DFT results

Task: estimate the ωB97M-V//ωB97X-D3(BJ) result for the dissociative attachment of a free electron to CH2I (gas phase, products CHI⁻ and H) (remark: not checked against measurements).
Answer: thermodynamic energy threshold E_thr at 0 K 2.72 eV

Q: What does PBE0-D3(BJ)//ωB97X-D3(BJ) give for the gas-phase dissociative electron attachment e⁻ + SbMe2(SMe) → SbMe(SMe)⁻ + CH3 (remark: not checked against measurements)?
A: The thermodynamic energy threshold E_thr at 0 K is 1.12 eV.